Simulation summary

HSE06 gives the B_i defect in zincblende ZnSe (Δμi = 0 for all elements, relative to the elemental phases) (remark: a lower state may be missing; not checked against measurements) a formation energy with Fermi level in mid gap of 4.06 eV, a most stable charge with Fermi level in mid gap of 1 e, a formation energy with Fermi level at valence band top (charge +3) of 1.17 eV, a formation energy with Fermi level at valence band top (charge +1) of 2.85 eV, a formation energy with Fermi level at valence band top (charge 0) of 4.83 eV and a formation energy with Fermi level at valence band top (charge -1) of 7.04 eV.

HSE06 predicts that Ti on In's site in InAl7N8 (Cm) (an ordered alloy, with the pure elements as reservoirs) (remark: a hybrid suits this metal reservoir poorly; not checked against measurements) has a formation energy with Fermi level in mid gap of -3.92 eV, a most stable charge with Fermi level in mid gap of 1 e, a formation energy with Fermi level at valence band top (charge +1) of -6.20 eV and a formation energy with Fermi level at valence band top (charge 0) of -2.63 eV.

HSE06 predicts that Ce on Si's site in β-Si3N4 (P63/m) (with the pure elements as reservoirs) (remark: a hybrid suits this metal reservoir poorly; not checked against measurements) has a formation energy with Fermi level in mid gap of 2.36 eV, a most stable charge with Fermi level in mid gap of 0.00 e, a formation energy with Fermi level at valence band top (charge +1) of 2.23 eV, a formation energy with Fermi level at valence band top (charge 0) of 2.36 eV, a formation energy with Fermi level at valence band top (charge -1) of 5.41 eV and a formation energy with Fermi level at valence band top (charge -3) of 16.79 eV.

r²SCAN with HSE06 band edges predicts that the K_i defect in wurtzite AlN (Δμi = 0 for all elements, relative to the elemental phases) (remark: a lower state may be missing; not checked against measurements) has a formation energy with Fermi level in mid gap of 9.03 eV and a most stable charge with Fermi level in mid gap of 1 e.